DFT results

- B diffusion along the Σ3 (112)[1-10] symmetric tilt grain boundary in bcc W: PBEsol (remark: the same calculation in r2SCAN missed its lab check) migration activation energy E_m of the B interstitial along [1-10] 2.42 eV, migration activation energy E_m of the B interstitial along [11-1] 2.77 eV